Formula & Symmetry & Method & Result \\
\hline
ErBiCl6 & C2 & HSE06+D3 & density ρ 4.16 g/cm³; energy relative to competing phases 20 meV atom⁻¹ \\
BaPb4Zr5O15 & Cm, #8 & DFT-r2SCAN & density ρ 7.48 g/cm³; energy relative to competing phases 33 meV atom⁻¹; crystal binding energy relative to isolated atoms 6.26 eV/atom \\